Q: What does optB86b-vdW give for a neutral Si-on-Ge antisite defect in Ge₃Si₃N₈ (P-6, No. 174) (28-atom supercell, elemental reference states) (remark: doubtful: it includes the strain energy of another functional's geometry)?
A: The ΔE_f is -2.85 eV.

Q: What does DFT-r2SCAN give for a neutral W-on-S antisite in WSSe (P-6m2) (24-atom cell, from the pure elements) (remark: doubtful: it includes the strain energy of another functional's geometry)?
A: The ΔE_f is 6.41 eV.

Q: What does MACE-MPA-0 (machine-learned potential) give for a neutral Nb-on-Ti antisite defect in hafnium titanium niobium nitride HfTiNbN₃ (I4mm, No. 107) (30-atom supercell, elemental reference states)?
A: The ΔE_f is 1.29 eV.

Q: What does PBE+D3(BJ) give for a neutral Ga-site vacancy in lithium gallium sulfide LiGaS₂ (R3m, No. 160) (28-atom supercell, elemental reference states) (remark: doubtful: it includes the strain energy of another functional's geometry)?
A: The ΔE_f is 4.58 eV.

Task: estimate the DFT-PBE result for a neutral Mg vacancy in Mg2CoO4 (Fd-3m) (28-atom cell, from the pure elements).
Answer: ΔE_f 6.85 eV

Q: What does DFT-PBEsol give for a neutral Cu-site vacancy in copper iron manganese oxide CuFeMn₂O₆ (R3, No. 146) (40-atom supercell, elemental reference states)?
A: The ΔE_f is 0.37 eV.

Q: What does PET-OMat-S (machine-learned potential) give for a neutral P vacancy (site 2 of 2) in In3Ga3P2Sb4 (P2) (24-atom cell, from the pure elements)?
A: The ΔE_f is 1.69 eV.

Task: estimate the DFT-PBEsol result for a neutral Ga interstitial in GaAl11 (Amm2) (36-atom cell, Ga-rich) (remark: doubtful).
Answer: ΔE_f 2.54 eV

Q: What does DFT-PBE give for a neutral Ni-site vacancy in cobalt nickel silicide CoNiSi₄ (Fddd, No. 70) (24-atom supercell, elemental reference states)?
A: The ΔE_f is 2.50 eV.

Q: What does DFT-PBE give for a neutral C-site vacancy (next to 2 Hf, 1 Nb and 3 Ti) in hafnium niobium titanium carbide Hf₂NbTi₃C₆ (C2/m, No. 12) (24-atom supercell, elemental reference states)?
A: The ΔE_f is 1.06 eV.

Q: What does AM05 give for neutral interstitial Li in Cd₅S₂SeTe₂ (Cm, No. 8) (30-atom supercell, elemental reference states) (remark: doubtful: it includes the strain energy of another functional's geometry)?
A: The ΔE_f is -0.42 eV.

Task: estimate the DFT-PBEsol result for neutral interstitial H in Be₄TeO₇ (F-43m, No. 216) (48-atom supercell, elemental reference states) (remark: doubtful).
Answer: ΔE_f 0.31 eV

Q: What does DFT-PBEsol give for the neutral P self-interstitial in CuAu-ordered Ga₂PAs (32-atom supercell, elemental reference states)?
A: The ΔE_f is 3.06 eV.

Q: What does PBE+D3(BJ) give for a neutral Se vacancy (site 3 of 3) in InGa3Se3S (P3m1) (32-atom cell, from the pure elements)?
A: The ΔE_f is 2.93 eV.

Q: What does vdW-DF-C09 give for a neutral Zr-site vacancy in GdFeO3-type ZrBaS₃ (40-atom supercell, elemental reference states) (remark: doubtful: it includes the strain energy of another functional's geometry)?
A: The ΔE_f is 7.38 eV.

Q: What does PET-OMat-S (machine-learned potential) give for a neutral Br vacancy in rock-salt RbBr (Fm-3m) (32-atom cell, Br-rich)?
A: The ΔE_f is 3.82 eV.

Task: estimate the DFT-r2SCAN result for a neutral Pb-site vacancy (next to 4 Si) in Pb₃Si₂C (I-4m2, No. 119) (30-atom supercell, elemental reference states).
Answer: ΔE_f 0.20 eV

Task: estimate the DFT-PBE result for a neutral O vacancy (site 6 of 8) in Hf2TiVO8 (Pm) (24-atom cell, from the pure elements) (remark: doubtful: it includes the strain energy of another functional's geometry).
Answer: ΔE_f 6.09 eV

Q: What does MACE-MPA-0 (machine-learned potential) give for a neutral S-site vacancy (site 1 of 6) in SnPS₃ (Pc, No. 7) (40-atom supercell, elemental reference states)?
A: The ΔE_f is 0.96 eV.

Q: What does DFT-PBE give for the neutral Zr self-interstitial in hafnium zirconium oxide HfZr₃O₈ (Amm2, No. 38) (24-atom supercell, elemental reference states) (remark: doubtful: it includes the strain energy of another functional's geometry)?
A: The ΔE_f is 3.87 eV.

Q: What does DFT (LDA) give for a neutral Y-on-Sc antisite defect (site 1 of 2) in yttrium scandium nitride YSc₄N₅ (Immm, No. 71) (30-atom supercell, elemental reference states) (remark: doubtful: it includes the strain energy of another functional's geometry)?
A: The ΔE_f is 0.30 eV.

Q: What does DFT-r2SCAN give for a neutral Pd-on-Se antisite defect in PdSeS (P2₁/c, No. 14) (24-atom supercell, elemental reference states) (remark: doubtful: it includes the strain energy of another functional's geometry)?
A: The ΔE_f is 1.49 eV.

Q: What does DFT-PBEsol give for a neutral Hf-site vacancy (next to 6 Hf, 2 Y and 4 Zr) in Y-Hf-Zr compound YHf₂Zr (Pmm2, No. 25) (32-atom supercell, elemental reference states)?
A: The ΔE_f is 2.71 eV.

Q: What does optB88-vdW give for a neutral Si-on-Pd antisite defect in Pd₃Pt₃GeSi₂ (P31m, No. 157) (27-atom supercell, elemental reference states) (remark: doubtful: it includes the strain energy of another functional's geometry)?
A: The ΔE_f is 1.57 eV.

Q: What does DFT-PBE give for a neutral S vacancy (next to 1 Fe, 2 Ni and 1 Sb) in FeNiSb2S2 (Pm) (24-atom cell, from the pure elements) (remark: doubtful)?
A: The ΔE_f is 2.06 eV.

Q: What does DFT (LDA) give for a neutral Al-site vacancy (site 3 of 3) in gallium aluminum oxide GaAl₃O₆ (R3, No. 146) (40-atom supercell, elemental reference states)?
A: The ΔE_f is 12.92 eV.

Q: What does DFT (LDA) give for a neutral Nb-site vacancy in tantalum niobium nitride TaNbN (P3m1, No. 156) (27-atom supercell, elemental reference states) (remark: doubtful: it includes the strain energy of another functional's geometry)?
A: The ΔE_f is 3.19 eV.

Task: estimate the DFT-PBEsol result for a neutral O-site vacancy (site 2 of 4) in TaFeLaKO₆ (P4mm, No. 99) (30-atom supercell, elemental reference states) (remark: not the ground state).
Answer: ΔE_f 4.44 eV

Task: estimate the DFT-r2SCAN result for a neutral Mg-site vacancy (site 3 of 4) in Mg-La compound Mg₇La (P4/mmm, No. 123) (in-plane strain: +2% biaxial, plane: (001), cell size: 64 atoms, μ_La at the La-rich limit) (remark: doubtful: it includes the strain energy of another functional's geometry).
Answer: ΔE_f 0.26 eV

Task: estimate the DFT-PBEsol result for a neutral Se-site vacancy in Ga₂Tl₂SeTe₃ (Fmm2, No. 42) (32-atom supercell, elemental reference states).
Answer: ΔE_f 2.16 eV

Q: What does MACE-MPA-0 (machine-learned potential) give for a neutral Na-site vacancy in Na₃OCl (Pm-3m, No. 221) (35-atom supercell, elemental reference states)?
A: The ΔE_f is 1.32 eV.

Task: estimate the TPSS result for a neutral Zn-on-Mg antisite defect (site 1 of 2) in magnesium zinc sulfide Mg₂Zn₃S₅ (Cm, No. 8) (30-atom supercell, elemental reference states) (remark: doubtful: it includes the strain energy of another functional's geometry).
Answer: ΔE_f 1.41 eV